Simulation summary

Within r2SCAN with HSE06 band edges, V_Pd in PdDy2BaO5 [P4/mbm] (in the growth that favours it most) (remark: further charges may be stable) is found to have a defect formation energy at mid-gap of 0.72 eV.
Te on Se's site in Mg2Cd2TeSe3 [C2] (site 4c at 0.25 0.24 0.26, in the growth that favours it most) was studied in r2SCAN+rVV10 with HSE06 band edges, where its defect formation energy at mid-gap equals 0.25 eV.
Within r2SCAN with HSE06 band edges, V_O in Sr3GeO5 [P4/ncc] (site 4c at 0.25 0.25 0.21, in the growth that favours it most) (remark: further charges may be stable) is found to have a defect formation energy at mid-gap of 0.35 eV.
N_O in ZnSrO2 [Pnma] (site 4c at 0.26 0.25 0.46, in the growth that favours it most) was studied in r2SCAN with HSE06 band edges, where its defect formation energy at mid-gap equals 2.31 eV.